Computed values

Compound; Space group; Case; Theory; Remark; Formation energy [eV]
CsNaHgF₆; P312; neutral Oᵢ, relative to the pure elements, supercell of 27 atoms; PBEsol; -; 0.83
BaMgSi; Pnma; neutral Mg_Ba, relative to the pure elements, supercell of 24 atoms; r2SCAN+D4; doubtful: it includes the strain energy of another functional's geometry; 1.45
Rh₆In₃B₂Sn₂; P-62m; neutral Sn_In, relative to the pure elements, supercell of 26 atoms; PET-OMAD-S (machine-learned potential); -; -0.36
BaPd₂SnSb; P4/nmm; neutral V_Sn, relative to the pure elements, supercell of 30 atoms; PBEsol; -; 2.16
Sr₃BiS₄; I4/mmm; neutral V_S (next to 1 Bi and 5 Sr), relative to the pure elements, supercell of 32 atoms; WC; doubtful: it includes the strain energy of another functional's geometry; 3.11
Mg₃Pt₃Al₂; P6₃/mcm; neutral V_Al, relative to the pure elements, supercell of 32 atoms; BEEF-vdW; doubtful; 2.03
Ba₅Bi₂P; P-1; neutral V_Ba (13-fold site), relative to the pure elements, supercell of 32 atoms; PET-OMat-S (machine-learned potential); -; 0.43
Ti4MoAl3; Cm; neutral Mo-on-Al antisite (next to 4 Al, 2 Mo and 6 Ti), 32-atom cell, from the pure elements; r2SCAN+D3(BJ)-ATM; -; 0.97